## B2 NiAl (Pm-3m), (110) surface, 10.2 Å film
r2SCAN results
remark: doubtful: it includes the strain energy of another functional's geometry
surface energy: 1.80 J/m2